DFT results

Pca2_1 HfO₂ (010) slab in vacuum (6 cation layers), 2 × 1 surface unit cell, both faces bare, polar direction [001] by r²SCAN+rVV10 (remark: not checked against measurements) => mean bond distance from O to its 2 nearest-neighbor cations at the surface where the vacuum level is higher 1.96 Å, average net Bader charge of O with 2 cation neighbors at the face with the higher E_vac -1.22 e, mean bond distance from O to its 3 nearest-neighbor cations at the surface where the vacuum level is higher 2.12 Å, average net Bader charge of O with 3 cation neighbors at the face with the higher E_vac -1.34 e, mean bond distance from O to its 4 nearest-neighbor cations at the surface where the vacuum level is higher 2.21 Å, average net Bader charge of O with 4 cation neighbors at the face with the higher E_vac -1.37 e
a free-standing (011) film of 8 cation layers cut from polar orthorhombic (Pca21) ZrO2, polar axis c, at +1.5% biaxial strain, with 1 × (OH⁻ added on the positive face and H⁺ added on the negative face) per 39 Å² cell by r²SCAN+rVV10 (remark: not checked against measurements) => average metal–oxygen bond distance for O bonded to 2 cations at the negatively poled surface 2.07 Å, ⟨q_Bader⟩ of O bound to 2 cations at the P− face -1.32 e, average metal–oxygen bond distance for O bonded to 3 cations at the negatively poled surface 2.14 Å, ⟨q_Bader⟩ of O bound to 3 cations at the P− face -1.32 e, average M–(μ_2-OH) bond length at the P− surface 2.23 Å, Bader charge averaged over OH species bonded to 2 cations at the surface with negative bound charge -0.72 e